compound, system, functional, zero-point energy [eV], lowest harmonic vibrational frequency [cm⁻¹], largest harmonic wavenumber [cm⁻¹]
gaseous ZnH(vinyl), name: hydrido(vinyl)zinc, ωB97X-D3(BJ), 1.307, 204, 3191